Relaxed structures from a DFT study of these cases:
- atomic Si on the Al-terminated γ-TiAl(110) surface; indices of the four-atom cell, 1.5 Si atoms/nm²
- subsurface interstitial Si under the Al-terminated γ-TiAl(110) surface; indices of the four-atom cell, 1.5 Si atoms/nm²
- inward diffusion of Si at the Al-terminated γ-TiAl(110) surface; indices of the four-atom cell, 1.5 Si atoms/nm²
- outward diffusion of Si at the Al-terminated γ-TiAl(110) surface; indices of the four-atom cell, 1.5 Si atoms/nm²
- the transition state for diffusion of Si into the Al-terminated γ-TiAl(110) surface; indices of the four-atom cell, 1.5 Si atoms/nm²

They can include metastable forms, forms that only their symmetry keeps from distorting, and reference structures, such as a clean host or a free molecule. Many lattices were held, and may come from another functional. Learned potentials proposed many of the starting structures, and made any amorphous part.

A slab (30 Al, 1 Si and 24 Ti atoms), relaxed in rev-vdW-DF2 with the first 18 atoms held:
55
Lattice="8.5959 0 0 -2.7507 7.9604 0 0 0 24.7" pbc="T T F"
Al 4.298 0 5.5
Al -0.459 1.327 5.5
Al 3.381 2.654 5.5
Al -1.375 3.98 5.5
Al 2.464 5.307 5.5
Al -2.292 6.634 5.5
Ti 1.92 0.663 6.904
Ti 5.759 1.99 6.904
Ti 1.003 3.317 6.904
Ti 4.842 4.644 6.904
Ti 0.086 5.97 6.904
Ti 3.925 7.297 6.904
Al 4.298 0 8.307
Al -0.459 1.327 8.307
Al 3.381 2.654 8.307
Al -1.375 3.98 8.307
Al 2.464 5.307 8.307
Al -2.292 6.634 8.307
Ti 1.919 0.663 9.727
Ti 5.758 1.99 9.729
Ti 1.008 3.319 9.731
Ti 4.841 4.643 9.738
Ti 0.083 5.968 9.727
Ti 3.926 7.3 9.72
Al -0.456 1.33 11.114
Al 3.384 2.658 11.124
Al 7.216 3.98 11.123
Al 2.465 5.302 11.122
Al -2.291 6.629 11.12
Al 1.545 7.959 11.112
Ti 1.92 0.663 12.5
Ti 5.759 1.988 12.503
Ti 1.005 3.318 12.511
Ti 0.083 5.969 12.498
Ti 3.929 7.294 12.495
Ti 4.841 4.647 12.554
Al 8.137 1.319 13.915
Al 3.385 2.662 13.935
Al 7.219 3.981 13.932
Al 2.453 5.285 13.935
Al -2.275 6.633 13.936
Al 1.545 7.959 13.908
Ti 3.914 7.276 15.234
Ti 5.759 2.007 15.32
Ti 1.94 0.66 15.358
Ti 0.996 3.274 15.364
Ti 4.843 4.685 15.418
Ti 0.098 5.952 15.351
Al 8.134 1.257 16.646
Al 1.58 7.92 16.642
Al 3.396 2.631 16.66
Al -1.364 3.947 16.667
Al 2.334 5.225 16.751
Al -2.129 6.661 16.754
Si 4.19 6.56 17.699

A slab (30 Al, 1 Si and 24 Ti atoms), relaxed in rev-vdW-DF2 with the first 18 atoms held:
55
Lattice="8.5959 0 0 -2.7507 7.9604 0 0 0 24.7" pbc="T T F"
Al 4.298 0 5.5
Al -0.459 1.327 5.5
Al 3.381 2.654 5.5
Al -1.375 3.98 5.5
Al 2.464 5.307 5.5
Al -2.292 6.634 5.5
Ti 1.92 0.663 6.904
Ti 5.759 1.99 6.904
Ti 1.003 3.317 6.904
Ti 4.842 4.644 6.904
Ti 0.086 5.97 6.904
Ti 3.925 7.297 6.904
Al 4.298 0 8.307
Al -0.459 1.327 8.307
Al 3.381 2.654 8.307
Al -1.375 3.98 8.307
Al 2.464 5.307 8.307
Al -2.292 6.634 8.307
Ti 1.914 0.661 9.735
Ti 5.762 1.99 9.725
Ti 0.998 3.317 9.724
Ti 4.847 4.646 9.726
Ti 0.082 5.968 9.731
Ti 3.932 7.299 9.732
Al 8.138 1.321 11.123
Al 3.385 2.649 11.104
Al 7.217 3.981 11.116
Al 2.466 5.312 11.115
Al -2.289 6.637 11.129
Al 1.544 7.958 11.123
Ti 1.915 0.664 12.548
Ti 5.76 1.989 12.501
Ti 1.005 3.316 12.497
Ti 4.846 4.644 12.505
Ti 0.083 5.968 12.512
Ti 3.93 7.299 12.516
Al 8.125 1.305 13.942
Al 3.393 2.645 13.878
Al -1.375 3.983 13.918
Al 2.467 5.311 13.909
Al 1.549 7.957 13.923
Al -2.289 6.635 13.95
Ti 1.02 3.307 15.216
Ti 1.926 0.697 15.409
Ti 5.745 1.988 15.355
Ti 4.847 4.611 15.359
Ti 0.126 5.988 15.357
Ti 3.893 7.254 15.391
Si 3.454 2.661 16.479
Al -1.339 3.953 16.629
Al 4.301 0.014 16.67
Al 8.046 1.283 16.721
Al 2.492 5.214 16.668
Al 6.309 6.605 16.667
Al 1.351 2.717 17.92

A slab (30 Al, 1 Si and 24 Ti atoms), relaxed in rev-vdW-DF2 with the first 18 atoms held:
55
Lattice="8.5959 0 0 -2.7507 7.9604 0 0 0 24.7" pbc="T T F"
Al 4.298 0 5.5
Al -0.459 1.327 5.5
Al 3.381 2.654 5.5
Al -1.375 3.98 5.5
Al 2.464 5.307 5.5
Al -2.292 6.634 5.5
Ti 1.92 0.663 6.904
Ti 5.759 1.99 6.904
Ti 1.003 3.317 6.904
Ti 4.842 4.644 6.904
Ti 0.086 5.97 6.904
Ti 3.925 7.297 6.904
Al 4.298 0 8.307
Al -0.459 1.327 8.307
Al 3.381 2.654 8.307
Al -1.375 3.98 8.307
Al 2.464 5.307 8.307
Al -2.292 6.634 8.307
Ti 1.862 0.672 9.722
Ti 5.758 1.999 9.749
Ti 0.992 3.312 9.676
Ti 0.117 5.953 9.683
Ti 4.842 4.64 9.755
Ti 3.91 7.295 9.969
Al 4.113 0.097 11
Al -0.406 1.538 11.006
Al 2.393 5.12 11.009
Al -2.079 6.506 11.02
Al 3.384 2.651 11.204
Al 7.216 3.983 11.216
Ti 1.897 0.683 12.61
Ti 5.782 1.783 12.607
Ti 1.005 3.295 12.613
Ti 4.717 4.811 12.606
Ti 0.199 5.981 12.603
Ti 4.912 7.625 12.579
Si 2.692 6.881 12.672
Al 3.355 2.645 14.045
Al -1.351 3.996 14.036
Al -0.368 1.512 14.244
Al -2.057 6.557 14.228
Al 4.026 0.1 14.28
Al 2.328 5.064 14.277
Ti 3.849 7.277 15.139
Ti 5.754 2.011 15.442
Ti 4.852 4.643 15.43
Ti 1.865 0.692 15.738
Ti 0.95 3.292 15.749
Ti 0.097 5.956 15.731
Al 3.464 2.692 16.836
Al 4.409 0.028 16.884
Al 7.988 1.247 16.89
Al 7.11 3.962 16.862
Al 2.578 5.373 16.888
Al 6.168 6.62 16.865

A slab (30 Al, 1 Si and 24 Ti atoms), relaxed in rev-vdW-DF2 with the first 18 atoms held:
55
Lattice="8.5959 0 0 -2.7507 7.9604 0 0 0 24.7" pbc="T T F"
Al 4.298 0 5.5
Al -0.459 1.327 5.5
Al 3.381 2.654 5.5
Al -1.375 3.98 5.5
Al 2.464 5.307 5.5
Al -2.292 6.634 5.5
Ti 1.92 0.663 6.904
Ti 5.759 1.99 6.904
Ti 1.003 3.317 6.904
Ti 4.842 4.644 6.904
Ti 0.086 5.97 6.904
Ti 3.925 7.297 6.904
Al 4.298 0 8.307
Al -0.459 1.327 8.307
Al 3.381 2.654 8.307
Al -1.375 3.98 8.307
Al 2.464 5.307 8.307
Al -2.292 6.634 8.307
Ti 4.843 4.513 9.648
Ti 3.835 7.401 9.636
Ti 1.941 0.721 9.733
Ti 0.158 5.947 9.727
Ti 5.732 1.983 9.781
Ti 1.022 3.314 9.782
Al -1.863 6.761 11.123
Al 8.103 1.285 11.239
Al 3.354 2.641 11.202
Al 7.19 3.988 11.241
Al 2.338 5.251 11.232
Al 1.503 7.954 11.196
Si 4.571 6.049 11.378
Ti 1.915 0.695 12.675
Ti 5.67 1.962 12.662
Ti 0.999 3.303 12.658
Ti 0.131 5.966 12.701
Ti 4.716 4.357 12.931
Ti 3.63 7.442 12.946
Al 8.083 1.305 14.109
Al 7.173 3.966 14.104
Al 6.204 6.6 14.053
Al 3.26 2.581 14.23
Al 2.391 5.27 14.209
Al 1.396 7.955 14.235
Ti 1.834 0.633 15.56
Ti 5.689 1.964 15.576
Ti 0.886 3.279 15.554
Ti -0.013 5.935 15.57
Ti 4.764 4.61 15.676
Ti 3.824 7.268 15.689
Al 8.072 1.31 16.879
Al 3.264 2.602 16.932
Al 7.167 3.95 16.884
Al 2.323 5.247 16.942
Al 6.249 6.619 16.88
Al 1.419 7.935 16.943

A slab (30 Al, 1 Si and 24 Ti atoms), relaxed in rev-vdW-DF2 with the first 18 atoms held:
55
Lattice="8.5959 0 0 -2.7507 7.9604 0 0 0 24.7" pbc="T T F"
Al 4.298 0 5.5
Al -0.459 1.327 5.5
Al 3.381 2.654 5.5
Al -1.375 3.98 5.5
Al 2.464 5.307 5.5
Al -2.292 6.634 5.5
Ti 1.92 0.663 6.904
Ti 5.759 1.99 6.904
Ti 1.003 3.317 6.904
Ti 4.842 4.644 6.904
Ti 0.086 5.97 6.904
Ti 3.925 7.297 6.904
Al 4.298 0 8.307
Al -0.459 1.327 8.307
Al 3.381 2.654 8.307
Al -1.375 3.98 8.307
Al 2.464 5.307 8.307
Al -2.292 6.634 8.307
Ti 1.923 0.663 9.734
Ti 5.761 1.987 9.739
Ti 0.998 3.315 9.726
Ti 4.846 4.646 9.727
Ti 0.082 5.97 9.731
Ti 3.925 7.299 9.726
Al 4.293 0.004 11.092
Al -0.453 1.328 11.127
Al 3.386 2.662 11.112
Al 7.214 3.978 11.131
Al 2.461 5.296 11.1
Al -2.292 6.635 11.123
Ti 1.972 0.665 12.507
Ti 5.732 1.962 12.535
Ti 1.015 3.32 12.502
Ti 4.823 4.643 12.522
Ti 0.111 5.994 12.494
Ti 3.874 7.294 12.484
Si 4.287 0.011 13.896
Al -0.446 1.331 13.904
Al 3.39 2.677 13.922
Al 7.21 3.977 13.917
Al 2.456 5.28 13.902
Al 6.296 6.643 13.896
Ti 3.849 7.299 15.14
Ti 2.008 0.686 15.296
Ti 1.011 3.318 15.33
Ti 0.094 5.99 15.282
Ti 5.727 1.959 15.354
Ti 4.832 4.671 15.369
Al -0.387 1.322 16.638
Al -1.366 3.985 16.637
Al -2.225 6.688 16.626
Al 3.371 2.672 16.664
Al 2.389 5.295 16.675
Al 1.5 7.917 16.663
Al 3.952 7.252 17.856

A slab (30 Al, 1 Si and 24 Ti atoms), relaxed in rev-vdW-DF2 with the first 18 atoms held:
55
Lattice="8.5959 0 0 -2.7507 7.9604 0 0 0 24.7" pbc="T T F"
Al 4.298 0 5.5
Al -0.459 1.327 5.5
Al 3.381 2.654 5.5
Al -1.375 3.98 5.5
Al 2.464 5.307 5.5
Al -2.292 6.634 5.5
Ti 1.92 0.663 6.904
Ti 5.759 1.99 6.904
Ti 1.003 3.317 6.904
Ti 4.842 4.644 6.904
Ti 0.086 5.97 6.904
Ti 3.925 7.297 6.904
Al 4.298 0 8.307
Al -0.459 1.327 8.307
Al 3.381 2.654 8.307
Al -1.375 3.98 8.307
Al 2.464 5.307 8.307
Al -2.292 6.634 8.307
Ti 1.915 0.663 9.724
Ti 5.764 1.993 9.727
Ti 0.999 3.315 9.731
Ti 4.849 4.645 9.733
Ti 0.08 5.969 9.734
Ti 3.928 7.297 9.726
Al 8.134 1.328 11.116
Al 3.383 2.659 11.116
Al -1.373 3.984 11.129
Al 2.461 5.305 11.123
Al 6.304 6.628 11.122
Al 1.55 7.956 11.104
Ti 1.922 0.661 12.498
Ti 5.764 1.991 12.506
Ti 1.001 3.313 12.515
Ti 4.847 4.646 12.517
Ti 0.08 5.971 12.547
Ti 3.927 7.296 12.501
Al -0.459 1.33 13.92
Al 3.385 2.657 13.912
Al -1.372 3.979 13.949
Al 2.466 5.305 13.922
Al 6.291 6.613 13.942
Al 1.559 7.95 13.879
Ti 1.938 0.653 15.219
Ti 5.76 1.954 15.359
Ti 1.046 3.334 15.36
Ti 4.813 4.6 15.392
Ti 0.088 5.999 15.406
Ti 3.915 7.298 15.355
Si 1.62 7.959 16.476
Al -0.422 1.3 16.629
Al 3.41 2.562 16.678
Al 7.225 3.949 16.666
Al 2.467 5.326 16.667
Al 6.216 6.59 16.724
Al 2.27 0.073 17.931

A slab (30 Al, 1 Si and 24 Ti atoms), relaxed in rev-vdW-DF2 with the first 18 atoms held:
55
Lattice="8.5959 0 0 -2.7507 7.9604 0 0 0 24.7" pbc="T T F"
Al 4.298 0 5.5
Al -0.459 1.327 5.5
Al 3.381 2.654 5.5
Al -1.375 3.98 5.5
Al 2.464 5.307 5.5
Al -2.292 6.634 5.5
Ti 1.92 0.663 6.904
Ti 5.759 1.99 6.904
Ti 1.003 3.317 6.904
Ti 4.842 4.644 6.904
Ti 0.086 5.97 6.904
Ti 3.925 7.297 6.904
Al 4.298 0 8.307
Al -0.459 1.327 8.307
Al 3.381 2.654 8.307
Al -1.375 3.98 8.307
Al 2.464 5.307 8.307
Al -2.292 6.634 8.307
Ti 1.933 0.667 9.737
Ti 0.991 3.315 9.737
Ti 4.844 4.647 9.719
Ti 0.085 5.971 9.721
Ti 3.924 7.295 9.718
Ti 5.759 1.991 9.75
Al 4.307 0.009 11.12
Al 8.129 1.324 11.125
Al 3.388 2.66 11.125
Al 7.21 3.976 11.12
Al 2.467 5.302 11.115
Al 6.3 6.642 11.116
Ti 1.953 0.674 12.508
Ti 0.968 3.315 12.508
Ti 4.859 4.649 12.481
Ti 0.085 5.974 12.472
Ti 3.907 7.298 12.478
Ti 5.758 1.993 12.645
Al -0.437 1.351 13.912
Al 3.358 2.638 13.913
Al -1.34 4.005 13.929
Al 2.51 5.336 13.897
Al 6.256 6.613 13.898
Al 1.509 7.943 13.928
Si 5.76 1.992 15.182
Ti 1.782 0.63 15.297
Ti 1.139 3.362 15.298
Ti 0.085 5.977 15.301
Ti 4.873 4.477 15.358
Ti 3.891 7.47 15.351
Al 2.504 5.356 16.605
Al 6.26 6.594 16.604
Al -0.348 1.413 16.743
Al 3.267 2.575 16.747
Al -1.238 4.01 16.726
Al 1.412 7.944 16.722
Ti 5.759 1.997 17.608

A slab (30 Al, 1 Si and 24 Ti atoms), relaxed in rev-vdW-DF2 with the first 18 atoms held:
55
Lattice="8.5959 0 0 -2.7507 7.9604 0 0 0 24.7" pbc="T T F"
Al 4.298 0 5.5
Al -0.459 1.327 5.5
Al 3.381 2.654 5.5
Al -1.375 3.98 5.5
Al 2.464 5.307 5.5
Al -2.292 6.634 5.5
Ti 1.92 0.663 6.904
Ti 5.759 1.99 6.904
Ti 1.003 3.317 6.904
Ti 4.842 4.644 6.904
Ti 0.086 5.97 6.904
Ti 3.925 7.297 6.904
Al 4.298 0 8.307
Al -0.459 1.327 8.307
Al 3.381 2.654 8.307
Al -1.375 3.98 8.307
Al 2.464 5.307 8.307
Al -2.292 6.634 8.307
Ti 1.934 0.661 9.72
Ti 5.748 1.994 9.728
Ti 1.011 3.332 9.72
Ti 4.84 4.646 9.731
Ti 3.922 7.294 9.722
Ti 0.082 5.971 9.752
Al 4.314 0.008 11.116
Al -0.455 1.337 11.077
Al 3.384 2.664 11.116
Al 2.466 5.323 11.112
Al 7.198 3.985 11.154
Al 6.291 6.634 11.151
Ti 1.986 0.664 12.478
Ti 1.035 3.394 12.473
Ti 4.774 4.633 12.546
Ti 0.126 5.997 12.529
Ti 3.877 7.253 12.524
Ti 5.694 2.005 12.553
Al -0.168 1.463 13.713
Al 3.359 2.69 14.031
Al 7.117 3.969 13.965
Al 6.2 6.656 13.961
Al 2.439 5.342 14.05
Al 1.411 7.937 14.058
Si 6.406 0.672 14.521
Ti 1.868 0.719 15.31
Ti 0.921 3.365 15.293
Ti -0.088 5.964 15.307
Ti 4.744 4.656 15.6
Ti 5.272 2.039 16.083
Ti 3.483 6.977 16.21
Al 8.035 1.327 16.552
Al 7.2 3.98 16.708
Al 6.256 6.735 16.712
Al 2.92 2.676 16.941
Al 1.066 7.863 16.997
Al 1.841 5.116 17.055

A slab (30 Al, 1 Si and 24 Ti atoms), relaxed in rev-vdW-DF2 with the first 18 atoms held:
55
Lattice="8.5959 0 0 -2.7507 7.9604 0 0 0 24.7" pbc="T T F"
Al 4.298 0 5.5
Al -0.459 1.327 5.5
Al 3.381 2.654 5.5
Al -1.375 3.98 5.5
Al 2.464 5.307 5.5
Al -2.292 6.634 5.5
Ti 1.92 0.663 6.904
Ti 5.759 1.99 6.904
Ti 1.003 3.317 6.904
Ti 4.842 4.644 6.904
Ti 0.086 5.97 6.904
Ti 3.925 7.297 6.904
Al 4.298 0 8.307
Al -0.459 1.327 8.307
Al 3.381 2.654 8.307
Al -1.375 3.98 8.307
Al 2.464 5.307 8.307
Al -2.292 6.634 8.307
Ti 1.919 0.661 9.744
Ti 5.759 1.986 9.73
Ti 1.004 3.31 9.718
Ti 4.843 4.638 9.704
Ti 0.099 5.973 9.731
Ti 3.921 7.292 9.753
Al 8.125 1.314 11.137
Al 3.387 2.635 11.116
Al -1.37 3.979 11.1
Al 2.462 5.32 11.112
Al -2.295 6.648 11.11
Al 4.308 0.001 11.152
Ti 4.852 4.646 12.417
Ti 1.894 0.658 12.532
Ti 5.782 1.987 12.547
Ti 0.984 3.308 12.476
Ti 0.092 5.981 12.511
Ti 3.906 7.299 12.622
Al 2.445 5.283 13.839
Al 6.288 6.676 13.844
Al 3.394 2.665 13.894
Al -1.381 4 13.886
Al 8.118 1.373 13.981
Al 1.563 7.951 14.041
Ti 4.866 4.69 15.147
Ti 1.93 0.832 15.333
Ti 0.964 3.485 15.264
Ti -0.125 6.126 15.382
Ti 5.741 1.947 15.45
Ti 2.972 6.086 16.354
Al 5.832 6.896 16.501
Al 3.333 2.974 16.615
Al 7.078 4.125 16.629
Al -0.224 1.687 16.82
Al 3.958 0.107 16.896
Si 6.483 0.247 17.381
Al 0.954 4.908 17.555

A slab (30 Al, 1 Si and 24 Ti atoms), relaxed in rev-vdW-DF2 with the first 18 atoms held:
55
Lattice="8.5959 0 0 -2.7507 7.9604 0 0 0 24.7" pbc="T T F"
Al 4.298 0 5.5
Al -0.459 1.327 5.5
Al 3.381 2.654 5.5
Al -1.375 3.98 5.5
Al 2.464 5.307 5.5
Al -2.292 6.634 5.5
Ti 1.92 0.663 6.904
Ti 5.759 1.99 6.904
Ti 1.003 3.317 6.904
Ti 4.842 4.644 6.904
Ti 0.086 5.97 6.904
Ti 3.925 7.297 6.904
Al 4.298 0 8.307
Al -0.459 1.327 8.307
Al 3.381 2.654 8.307
Al -1.375 3.98 8.307
Al 2.464 5.307 8.307
Al -2.292 6.634 8.307
Ti 1.935 0.658 9.719
Ti 5.749 1.991 9.725
Ti 1.01 3.33 9.718
Ti 4.841 4.644 9.732
Ti 3.922 7.291 9.723
Ti 0.083 5.969 9.753
Al -0.452 1.33 11.075
Al 3.383 2.658 11.113
Al 2.468 5.316 11.114
Al 1.564 7.959 11.114
Al 7.199 3.979 11.154
Al 6.293 6.628 11.154
Ti 1.993 0.651 12.477
Ti 5.695 1.994 12.541
Ti 1.036 3.381 12.469
Ti 4.777 4.622 12.547
Ti 0.128 5.983 12.532
Ti 3.882 7.242 12.528
Al -0.158 1.438 13.708
Al 3.366 2.668 14.031
Al 7.119 3.945 13.967
Al 6.202 6.633 13.974
Al 2.446 5.322 14.054
Al 1.418 7.915 14.056
Si 6.402 0.682 14.511
Ti 1.877 0.683 15.31
Ti 0.928 3.333 15.289
Ti -0.074 5.932 15.312
Ti 4.74 4.626 15.614
Ti 5.273 2.018 16.097
Ti 3.531 6.973 16.188
Al 8.05 1.306 16.55
Al 7.208 3.949 16.712
Al -2.314 6.701 16.727
Al 2.911 2.628 16.948
Al 1.916 5.094 17.011
Al 1.089 7.825 16.985

A slab (30 Al, 1 Si and 24 Ti atoms), relaxed in rev-vdW-DF2 with the first 18 atoms held:
55
Lattice="8.5959 0 0 -2.7507 7.9604 0 0 0 24.7" pbc="T T F"
Al 4.298 0 5.5
Al -0.459 1.327 5.5
Al 3.381 2.654 5.5
Al -1.375 3.98 5.5
Al 2.464 5.307 5.5
Al -2.292 6.634 5.5
Ti 1.92 0.663 6.904
Ti 5.759 1.99 6.904
Ti 1.003 3.317 6.904
Ti 4.842 4.644 6.904
Ti 0.086 5.97 6.904
Ti 3.925 7.297 6.904
Al 4.298 0 8.307
Al -0.459 1.327 8.307
Al 3.381 2.654 8.307
Al -1.375 3.98 8.307
Al 2.464 5.307 8.307
Al -2.292 6.634 8.307
Ti 1.904 0.66 9.731
Ti 5.761 1.99 9.718
Ti 1.008 3.32 9.729
Ti 4.838 4.64 9.713
Ti 0.096 5.973 9.733
Ti 3.924 7.297 9.757
Al 4.301 0.004 11.119
Al 8.136 1.327 11.126
Al 3.374 2.642 11.112
Al -1.369 3.985 11.11
Al 2.468 5.315 11.129
Al 6.294 6.627 11.117
Ti 1.87 0.652 12.508
Ti 5.781 1.994 12.466
Ti 1.027 3.335 12.523
Ti 4.804 4.631 12.459
Ti 0.134 5.976 12.514
Ti 3.913 7.297 12.636
Al -0.413 1.355 13.931
Al 3.405 2.653 13.905
Al 7.198 3.929 13.882
Al -2.288 6.67 13.876
Al 1.503 7.942 13.879
Al 2.443 5.31 14.055
Ti 4.838 4.755 15.203
Ti 2.035 0.685 15.34
Ti 5.778 1.803 15.255
Ti -0.103 5.907 15.252
Si 3.861 7.301 15.336
Ti 1.057 3.349 15.464
Al 3.484 2.681 16.627
Al 7.063 3.863 16.608
Al 1.514 7.696 16.634
Al -0.398 1.274 16.652
Al 6.257 6.65 16.685
Ti 3.198 5.451 17
Al 0.729 5.11 17.653

A slab (30 Al, 1 Si and 24 Ti atoms), relaxed in rev-vdW-DF2 with the first 18 atoms held:
55
Lattice="8.5959 0 0 -2.7507 7.9604 0 0 0 24.7" pbc="T T F"
Al 4.298 0 5.5
Al -0.459 1.327 5.5
Al 3.381 2.654 5.5
Al -1.375 3.98 5.5
Al 2.464 5.307 5.5
Al -2.292 6.634 5.5
Ti 1.92 0.663 6.904
Ti 5.759 1.99 6.904
Ti 1.003 3.317 6.904
Ti 4.842 4.644 6.904
Ti 0.086 5.97 6.904
Ti 3.925 7.297 6.904
Al 4.298 0 8.307
Al -0.459 1.327 8.307
Al 3.381 2.654 8.307
Al -1.375 3.98 8.307
Al 2.464 5.307 8.307
Al -2.292 6.634 8.307
Ti 1.907 0.66 9.736
Ti 5.761 1.992 9.718
Ti 1.003 3.316 9.719
Ti 4.841 4.641 9.718
Ti 0.099 5.973 9.736
Ti 3.926 7.297 9.75
Al 4.305 0.003 11.123
Al 8.129 1.319 11.119
Al 3.384 2.646 11.114
Al -1.378 3.986 11.114
Al 2.473 5.313 11.119
Al 6.296 6.629 11.124
Ti 1.887 0.656 12.507
Ti 5.777 1.99 12.477
Ti 1.003 3.315 12.469
Ti 4.825 4.641 12.478
Ti 0.119 5.975 12.507
Ti 3.926 7.295 12.643
Al -0.421 1.345 13.925
Al 3.428 2.676 13.896
Al 7.174 3.953 13.895
Al 2.428 5.284 13.926
Al -2.27 6.652 13.912
Al 1.526 7.937 13.912
Si 3.926 7.294 15.18
Ti 2.059 0.699 15.296
Ti 5.793 1.819 15.347
Ti 1.004 3.313 15.298
Ti 4.81 4.808 15.348
Ti -0.052 5.928 15.296
Al 3.427 2.693 16.603
Al 7.176 3.933 16.602
Al -0.324 1.346 16.72
Al 2.331 5.279 16.72
Al -2.181 6.711 16.743
Al 1.438 7.876 16.742
Ti 3.926 7.292 17.605

A slab (30 Al, 1 Si and 24 Ti atoms), relaxed in rev-vdW-DF2 with the first 18 atoms held:
55
Lattice="8.5959 0 0 -2.7507 7.9604 0 0 0 24.7" pbc="T T F"
Al 4.298 0 5.5
Al -0.459 1.327 5.5
Al 3.381 2.654 5.5
Al -1.375 3.98 5.5
Al 2.464 5.307 5.5
Al -2.292 6.634 5.5
Ti 1.92 0.663 6.904
Ti 5.759 1.99 6.904
Ti 1.003 3.317 6.904
Ti 4.842 4.644 6.904
Ti 0.086 5.97 6.904
Ti 3.925 7.297 6.904
Al 4.298 0 8.307
Al -0.459 1.327 8.307
Al 3.381 2.654 8.307
Al -1.375 3.98 8.307
Al 2.464 5.307 8.307
Al -2.292 6.634 8.307
Ti 2.11 0.638 9.706
Ti 3.783 7.15 9.698
Ti 4.825 4.613 9.775
Ti 0.16 5.974 9.791
Ti 5.892 1.986 9.954
Ti 0.877 3.2 9.959
Al 8.324 0.75 10.57
Al 3.297 2.769 11.23
Al -1.461 4.233 11.239
Al 2.429 5.438 11.244
Al 6.319 6.569 11.223
Al 4.298 0.137 11.276
Si -0.732 2.206 12.172
Ti 1.666 0.943 12.575
Ti 3.978 7.711 12.582
Ti 4.692 4.879 12.675
Ti 0.016 6.24 12.679
Ti 5.496 2.274 12.807
Ti 1.073 3.733 12.822
Al 4.194 0.251 14.113
Al -1.457 4.233 14.116
Al 2.419 5.652 14.129
Al -2.37 6.885 14.116
Al 3.269 2.914 14.192
Al -0.532 1.571 14.439
Ti 0.014 6.229 15.547
Ti 1.861 0.926 15.595
Ti 5.62 2.251 15.626
Ti 0.945 3.61 15.649
Ti 4.768 4.91 15.573
Ti 3.831 7.553 15.584
Al 4.206 0.239 16.892
Al 3.295 2.924 16.937
Al -1.468 4.255 16.887
Al 2.4 5.589 16.896
Al -2.373 6.902 16.872
Al -0.539 1.589 17.014

A slab (30 Al, 1 Si and 24 Ti atoms), relaxed in rev-vdW-DF2 with the first 18 atoms held:
55
Lattice="8.5959 0 0 -2.7507 7.9604 0 0 0 24.7" pbc="T T F"
Al 4.298 0 5.5
Al -0.459 1.327 5.5
Al 3.381 2.654 5.5
Al -1.375 3.98 5.5
Al 2.464 5.307 5.5
Al -2.292 6.634 5.5
Ti 1.92 0.663 6.904
Ti 5.759 1.99 6.904
Ti 1.003 3.317 6.904
Ti 4.842 4.644 6.904
Ti 0.086 5.97 6.904
Ti 3.925 7.297 6.904
Al 4.298 0 8.307
Al -0.459 1.327 8.307
Al 3.381 2.654 8.307
Al -1.375 3.98 8.307
Al 2.464 5.307 8.307
Al -2.292 6.634 8.307
Ti 1.917 0.663 9.735
Ti 5.759 1.988 9.726
Ti 1.007 3.317 9.731
Ti 4.839 4.641 9.728
Ti 0.091 5.972 9.727
Ti 3.924 7.3 9.739
Al -0.454 1.32 11.092
Al 3.381 2.65 11.123
Al -1.372 3.99 11.098
Al 2.472 5.309 11.133
Al 6.299 6.624 11.112
Al 1.543 7.957 11.129
Ti 1.866 0.658 12.51
Ti 5.812 1.991 12.483
Ti 0.979 3.29 12.493
Ti 4.863 4.64 12.523
Ti 0.073 5.964 12.503
Ti 3.955 7.323 12.539
Si -0.445 1.307 13.895
Al 3.391 2.637 13.897
Al -1.365 4.002 13.901
Al 2.476 5.304 13.918
Al 6.295 6.606 13.923
Al 1.536 7.951 13.907
Ti 5.844 1.982 15.136
Ti 1.834 0.631 15.3
Ti 0.994 3.285 15.283
Ti 0.079 5.958 15.331
Ti 4.856 4.608 15.373
Ti 3.957 7.321 15.364
Al 3.322 2.587 16.628
Al 2.455 5.29 16.638
Al 1.471 7.951 16.644
Al -0.403 1.363 16.669
Al -1.302 3.98 16.677
Al -2.279 6.607 16.667
Al 5.751 1.981 17.847
